First-principles data

| crystal | symmetry | system | method | result |
|---|---|---|---|---|
| Ti3TaC2As2 | P3m1 | - | PBEsol+SOC | density of states within about 0.2 eV of the Fermi level 0.524 states/eV per atom |
| TiRh4Zn2Mg | P4/mmm | - | r2SCAN | density of states within about 0.2 eV of the Fermi level 0.353 states/eV per atom |
| HfS2SnTe2 | P-3m1, trigonal | - | LDA | density of states within about 0.2 eV of the Fermi level 0.217 states/eV per atom; shear modulus (Hill average) 25.56 GPa; Young's modulus (Hill average) 64.35 GPa; elastic constant C11 102.8 GPa; elastic constant C12 29.74 GPa; elastic constant C13 26.11 GPa |
| AlBa2Zn2 | Immm, orthorhombic | keeping the Sr2Zn2Al lattice | SCAN+rVV10 | density of states within about 0.2 eV of the Fermi level 0.656 states/eV per atom |
| MgHf2C | R-3m | - | HSE06 | density of states within about 0.2 eV of the Fermi level 0.359 states/eV per atom; mean Fermi velocity 4.526 10⁵ m/s |
| RuSi3Sr | I4mm, tetragonal | - | LAK | density of states within about 0.2 eV of the Fermi level 0.411 states/eV per atom |
| CuTiW | P4/nmm, tetragonal | (110) biaxial strain, ε = +1.2% | r2SCAN | density of states within about 0.2 eV of the Fermi level 0.498 states/eV per atom; Drude plasma energy (mean over directions) 4.346 eV; resistivity times mean free path, ρλ (mean over directions) 12.22 10⁻¹⁶ Ω m²; energy relative to the unstrained cell 4.313 meV/atom; mean in-plane stress, positive in tension 3.881 GPa |
| SrPbCu2O2S2 | P3m1 | - | r2SCAN | density of states within about 0.2 eV of the Fermi level 0.739 states/eV per atom |